## Ti3Cu4Sn4 in P-42m
r2SCAN results
volume per atom: 19.4 Å3/atom